DFT results

We ran r2SCAN molecular dynamics on a recoiling N atom in Si3N4 (β-Si3N4 structure, on a threefold axis, bonded to 3 Si, 182-atom cell at 0 K, kicked about 3° off the line of one of its bonds, towards that neighbour, 3° from pointing at a bonded neighbour, 87° from the c axis, on a line that passes 0.1 Å from the Si atom 1.7 Å ahead, one trajectory after a recoil of 56.3 eV) (remark: there may be one vacancy fewer) and found that its number of surviving N vacancies is 1 and its number of surviving Si vacancies is 2.